[r2SCAN] BiHfGe2O8 (I-4m2, no. 119): Hf quadrupolar coupling magnitude = 327 MHz, position of the highest-frequency peak in the hafnium NQR spectrum = 70.2 MHz
[r2SCAN] VMoRh6 (P-6m2, no. 187): Mo quadrupolar coupling magnitude = 1.29 MHz, position of the highest-frequency peak in the molybdenum NQR spectrum = 0.388 MHz